MAX-phase GaMo2C | MACE-MPA-0 (machine-learned potential) | mean atomic volume: 13.3 Å3/atom
Co3GeSi (Cmcm), NM calculation | LDA | DOS near EF (about ±0.4 eV): 0.932 states/eV per atom
Al2Ni2PtCu (Amm2) | r2SCAN+rVV10 | E_f: -0.51 eV atom⁻¹
Os2YGeP (I4mm) | vdW-DF2 (remark: doubtful: it includes the strain energy of another functional's geometry) | E_f: -0.37 eV atom⁻¹
Ni3Pt2Co2 (Cm) | HSE06 | mean atomic volume: 13.0 Å3/atom
La4RuAg3 (Pmm2) | HSE06 | calculated energy band gap: 0.00 eV
Al5In2P6As (R3m), (11-20)-plane biaxial strain: +0.75% | PBEsol (remark: doubtful) | conduction-band effective mass: 0.35 m_0
ordered Ga0.25In0.5Al0.25N (P4/mmm) | HSE06 (remark: doubtful) | calculated minimum direct band gap: 1.352 eV
fcc xenon (Fm-3m) | MGGAC | direction-averaged hole mass mh (harmonic mean): 1.668 m_0
CaPb3Ge2O8 (C2), +0.5% uniaxial strain along [010] | HSE06 | calculated energy band gap: 4.02 eV
scheelite lutetium niobate (I41/a), (001)-plane biaxial strain: +1.6% | HSE06 | calculated minimum direct band gap: 5.547 eV | elastic strain energy: 6.372 meV atom⁻¹ | mean biaxial stress (tension positive): 5.332 GPa
ScPdGa (P-6m2) | SevenNet-l3i5 (machine-learned potential) | mean atomic volume: 17.7 Å3/atom
Mn2CaO5 (Pmmn), ε_[001] = +3%, uniaxial | PBEsol+SOC | maximum spin magnetic moment on a single atom: 2.504 μ_B | highest atom-resolved orbital moment mL in absolute value: 0.023 μ_B
Ni3Zr2Si4 (P-3m1) | PBEsol | E_f: -0.48 eV atom⁻¹
Hg3PbSe3Te (Pmm2) | r²SCAN | E_f: -0.26 eV atom⁻¹
F (fluorine) (I-43m) | LDA | conduction-band effective mass: 1.29 m_0
ordered Sn0.25Ge0.125Si0.625 (Amm2) | HSE12 | calculated energy band gap: 1.09 eV
beta-dichromium nitride (P-31m), ε_[0001] = -1.6%, uniaxial | r²SCAN | unit cell dimension a: 4.792 Å | unit cell dimension c: 4.313 Å | density: 6.854 g/cc | mean nearest-neighbour (NN) spacing: 1.913 Å | min. Cr–1NN distance: 1.907 Å | distance from Cr to its farthest first-shell neighbor: 1.934 Å [measured: unstrained Cr2N (hexagonal, P-31m): density = 6.51 g/cm³ (theoretical); unstrained Cr2N (ε, hexagonal, P-31m): a = 4.8, c = 4.47 Å]
Cs2MnBr4 (cesium tetrabromomanganate(II)) (I4/mmm) | HSE06 (remark: not the ground state) | magnetic moment per atom: 0.71 μ_B/atom
CaPb2B6O12 (R-3) | revM11 | calculated energy band gap: 10.75 eV
Co2SiGe (Cm), -0.8% uniaxial strain along [001] | r²SCAN | DOS near EF (about ±0.2 eV): 0.522 states/eV per atom | elastic strain energy: 0.787 meV atom⁻¹ | uniaxial stress (tension positive): -2.508 GPa
AgK2Br7 (I4/mmm) | PBEsol (remark: without LO-TO splitting) | highest Γ-point phonon frequency: 254 cm-1
Mo3Hg (Pm-3n) | PET-OMat-S (machine-learned potential) | mean atomic volume: 16.7 Å3/atom
HgMg4S2Te3 (R3m) | PET-OMAD-S (machine-learned potential) | lowest q = 0 optical phonon frequency ν_opt (minus sign if imaginary): 17.21 cm-1